Within DSH, BaSnO3 (barium tin oxide) in R-3c, rhombohedral (on the lattice of PbSnO3) is found to have a computed direct gap Eg,dir of 4.498 eV. As measured, unstrained BaSnO3 (Pm-3m) has a smallest direct gap of 3.5 eV (single crystal, onset of direct absorption, approximate, ellipsometry).
Within PBEsol0, BaZrPb2O6 in P4mm is found to have a computed direct gap Eg,dir of 3.699 eV.
MgZn2In2O6 in R3m (-2% biaxial strain in the (11-20) plane) was studied in DFT-HSE06, where its computed direct gap Eg,dir equals 2.728 eV.
Within DFT-HSE06, Cs2RbI3 (cesium rubidium iodide) in P-3m1, trigonal is found to have a computed direct gap Eg,dir of 4.816 eV.
Within DFT-HSE06, TiSiO4 in I-4, tetragonal (+1% biaxial strain in the (001) plane) is found to have a computed direct gap Eg,dir of 6.033 eV.
CdIn2GeN4 in I-42m, tetragonal was studied in HISS+SOC, where its computed direct gap Eg,dir equals 1.869 eV.
Within DFT-HSE06, Ba2MgH6 (barium magnesium hydride) in P-3m1, trigonal is found to have a computed direct gap Eg,dir of 3.978 eV.
In6GaAlAs8 (indium gallium aluminum arsenide) in R3m, rhombohedral (on the lattice of In6GaAlP8) was studied in HISS+SOC, where its computed direct gap Eg,dir equals 1.131 eV.